DFT results

Calculations on YGa2 in P6/mmm with r²SCAN yield an ω_p of 4.8 eV, an rms electron speed at E_F of 0.71 ×10⁶ m/s, an electron–phonon coupling-weighted log-average phonon energy ħω_log of 10 meV, a ħω̄_2 of 13 meV, a λ⟨ω²⟩ of 100 meV² and a median phonon energy weighted by α²F(ω)/ω of 9.4 meV.
With GGA-PBEsol, we obtain for Ga2Mn in No. 123 a ħω_p for each spin channel of 2.7 eV, a N(E_F) per spin of 0.34 per eV per atom, an electron–phonon coupling constant λ for each spin channel of 0.36 and a λ_tr (each spin) of 0.36.